Simulation summary

formula	symmetry	system	method	remark	shortest interatomic distance d(Pt–Pt) at the highest stress for pairs that were neighbours before straining [Å]	largest separation of initially neighboring platinum atoms at the highest stress reached [Å]
Pt	Fm-3m, #225	tensile loading in the [100] direction, uniaxial stress state	DFT-r2SCAN	a lower, probably false magnetic state was set aside; past the first instability in r2SCAN	2.6	3.15